First-principles data

According to r2SCAN+rVV10, Cr(110) bonded to Sr2TiO4(001) (remark: this method failed a lab check: a work of adhesion's change between two substrates) has a separation work of 1.11 J m⁻², an interfacial work of adhesion (bounded above by 2γ of the metal) of 1.11 J m⁻² and a wetting angle of 130 degrees.

According to r2SCAN+rVV10, HgCdO2(11-1) (C2/m) grown on BP(110) (F-43m) has an ideal work of separation (W_sep) of 1.76 J m⁻², a shortest nearest-neighbour distance across the interface of 1.44 Å and an interface dipole barrier of -1.30 eV.